Simulation summary

Q: What does rev-vdW-DF2 give for hexagonal MoSi2(10-11), Si termination, with N in a subsurface interstitial site (the most weakly bound atom of an adsorbed layer of 9.8 N atoms/nm² (7 per cell), with the others left on the surface, most stable site 2.15 to 4.3 Å deep) (remark: the layer reconstructs the surface, and other reconstructions may be lower; a whole plane shifted sideways, so it may depend on the slab's size)?
A: The magnitude of the largest host-atom displacement from all N in the simulation cell is 1.59 Å and the substrate deformation energy per supercell caused by all its N atoms is 6.67 eV.